Calculated properties

HSE06 gives KCdSbBr3Cl3 [No. 1] (remark: doubtful: it includes the strain energy of another functional's geometry) an energy of mixing from KCdSbCl6 and KCdSbBr6 in the P312 structure of 0.511 meV/atom.